Simulation summary

Task: estimate the PET-OMat-S (machine-learned potential) result for tetragonal La2CoO4 (space group #139) (+2% [100] uniaxial strain).
Answer: strain-induced change in total energy 2.393 meV/atom and uniaxial normal stress (compression negative) 2.781 GPa

Q: What does PET-OMAD-S (machine-learned potential) give for Ta2WCN2 (space group Amm2) (+1.5% uniaxial strain along [010])?
A: The strain-induced change in total energy is 3.396 meV/atom and the uniaxial normal stress (compression negative) is 6.311 GPa.

Q: What does PBE give for GaAl2N3 (space group #71) (biaxial ε∥ = -2%, (001) plane)?
A: The strain-induced change in total energy is 13.98 meV/atom and the average in-plane stress (tensile positive) is -12.83 GPa.

Task: estimate the LDA result for a sheet of GeSe (+4.8% uniaxial strain along a shortest lattice vector, other dimensions held).
Answer: strain-induced change in total energy 15.78 meV/atom and in-plane uniaxial stress (+ tensile, − compressive) 2.457 N/m

Task: estimate the PBE+D3(BJ) result for W3MoSe4Te4 (space group #8) ((100) plane strained biaxially by +1.6%, remaining dimensions unchanged).
Answer: strain-induced change in total energy 6.167 meV/atom and average in-plane stress (tensile positive) 2.917 GPa

Q: What does BLYP give for Hf3ZrO8 (space group #38) (+2% [001] uniaxial strain)?
A: The strain-induced change in total energy is 2.937 meV/atom and the uniaxial normal stress (compression negative) is 3.826 GPa.

Q: What does r²SCAN give for K2SnBr6 (space group #14) (biaxial ε∥ = -0.5%, (001) plane)?
A: The strain-induced change in total energy is 0.092 meV/atom and the average in-plane stress (tensile positive) is -0.062 GPa.

Q: What does PBE give for BaSrTi2O6 (space group Pm) (+1.5% uniaxial strain along [100])?
A: The strain-induced change in total energy is 0.310 meV/atom and the uniaxial normal stress (compression negative) is 0.583 GPa.

Q: What does PET-OMat-S+D3(BJ) (machine-learned potential) give for KLaSn2O6 (space group P4/mmm) (+1% biaxial strain in the (110) plane)?
A: The strain-induced change in total energy is 2.423 meV/atom and the average in-plane stress (tensile positive) is 2.804 GPa.

Q: What does SevenNet-l3i5 (machine-learned potential) give for RuIr2NbO8 (space group Imm2) (+1.5% shear strain between [100] and [010])?
A: The strain-induced change in total energy is 0.146 meV/atom and the shear stress is 0.293 GPa.

Q: What does PBEsol give for AgGaSeTe (space group #9) (biaxial ε∥ = +2.4%, (001) plane)?
A: The strain-induced change in total energy is 4.699 meV/atom and the average in-plane stress (tensile positive) is 1.164 GPa.

Q: What does PET-OMAD-S (machine-learned potential) give for BaCaMg4As4 (space group #10) (biaxial ε∥ = -1.6%, (001) plane)?
A: The strain-induced change in total energy is 3.907 meV/atom and the average in-plane stress (tensile positive) is -1.625 GPa.

Task: estimate the PET-OMat-S (machine-learned potential) result for TaNbC2 (space group P-6m2) (+0.8% biaxial strain in the (0001) plane).
Answer: strain-induced change in total energy 2.499 meV/atom and average in-plane stress (tensile positive) 3.724 GPa

Task: estimate the PBEsol result for NbW2MoSi8 (space group #65) ((100) plane strained biaxially by +3%, remaining dimensions unchanged).
Answer: strain-induced change in total energy 40.08 meV/atom and average in-plane stress (tensile positive) 14.72 GPa

Q: What does LAK give for an atomically thin sheet of InScSTe2 (biaxial strain ε∥ = -2%)?
A: The strain-induced change in total energy is 9.467 meV/atom and the mean in-plane stress (σxx + σyy)/2 (negative in compression) is -2.411 N/m.

Q: What does SevenNet-0 (machine-learned potential) give for NbRu (space group P4/mmm) (+1% uniaxial strain along [110])?
A: The strain-induced change in total energy is 0.192 meV/atom and the uniaxial normal stress (compression negative) is 0.347 GPa.